Calculated properties

At the PBEsol level, IrNiRu₂Sr₂As₄ (C222) shows a density of states N(E) averaged over approximately E_F ± 0.2 eV of 0.577 states/eV per atom. At the PBEsol level, MoPt₂ intermetallic (Immm) (-1.6% biaxial strain parallel to (100)) shows a density of states N(E) averaged over approximately E_F ± 0.2 eV of 0.600 states/eV per atom, an average v_F of 5.337 10⁵ m/s, a strain energy E_s of 14.21 meV per atom and a half-trace of the in-plane stress tensor (compression negative) of -9.735 GPa.